With r²SCAN+rVV10, we obtain for GaGeSb (P$\bar{3}$m1) a blueshift of the highest-frequency Raman-active mode under 1% linear compression of 10.3 cm-1.

Calculations on Tm6Ni2Pb (Immm) (wavelength: 430, thickness: 10) with r2SCAN yield a volume-normalized absorption cross-section of a small spherical particle in water, averaged over λ = 400–700 nm of 16.6 μm² per μm³, a volume-normalized absorption cross-section of a small spherical particle in water, averaged over λ = 700–1350 nm of 5.5 μm² per μm³ and an imaginary part of the interband dielectric function averaged over 800–2500 nm of 37.5.

With r2SCAN, we obtain for CNb$_{3}$Re$_{2}$ (P4$_{1}$32) a volume per atom of 14.9 Å³/atom.

Calculations on O$_{16}$Sr$_{2}$Zr$_{7}$ (R$\bar{3}$) with PBE0 yield a computed minimum vertical gap between the valence and conduction bands of 6.66 eV, a theoretical density of 5.62 g/cc and an energy relative to competing phases of -8 meV atom⁻¹.

Calculations on Heusler Cu$_{2}$InTi (Fm$\bar{3}$m) with r2SCAN yield a shear modulus of 53 GPa and an E-modulus of 141 GPa.

With HSE06, we obtain for Mg$_{2}$N$_{3}$V (Cmc2$_{1}$) a computed electronic band gap of 3.17 eV.

With Meep, on r²SCAN, we obtain for Sn$_{2}$TbZn (P4/nmm) a dense-line contrast of the mask of 92.6 % and a mask-induced best-focus difference between two pitches of 14.0 nm.

With r2SCAN, we obtain for O$_{8}$P$_{2}$SnSr (C2/c) a formation energy per atom of -2.58 eV/atom.

With r2SCAN, we obtain for a (0 0 1) slab of La$_{10}$O$_{3}$Sn$_{4}$ (I4/mmm) a surface energy σ of 0.60 J m⁻².

Calculations on AgAlTe$_{4}$Zn$_{2}$ (I$\bar{4}$2m) (temperature: 300, mass of: Te, mass: 79.0) with Boltzmann equation in r²SCAN+rVV10, with Te's mass set to 79 yield an orientation-averaged phonon thermal conductivity at 300 K from the Boltzmann transport equation using r²SCAN and a modified mass for one element of 3.99 W/(m·K), a maximum directional κ$_{L}$ at 300 K from the r2SCAN phonon Boltzmann transport equation with one element's mass modified of 4.15 W/(m·K), a lattice thermal conductivity along the least conductive direction at 300 K (BTE, r2SCAN, one element's atomic mass modified) of 3.68 W/(m·K), a lattice thermal conductivity anisotropy κ$_{max}$/κ$_{min}$ at 300 K with one element's mass changed (BTE, r2SCAN) of 1.13, a direction-averaged κ$_{L}$ at 300 K without isotope scattering (r2SCAN phonon BTE, modified atomic mass for one element) of 4.04 W/(m·K) and a r²SCAN BTE mode-averaged phonon linewidth normalized by frequency at 300 K with mass substitution on one element of 1.86 %.

With r²SCAN, of the electrons alone, at long wavelengths, we obtain for Ag$_{2}$O$_{4}$SiZn (Pc) a Δn of 0.017 and a refractive index of 2.015.

Calculations on Li3TbP2 (P-3m1) with r2SCAN (remark: 4f moments left out) yield a net magnetic moment μ of 0.00 μ_B/atom.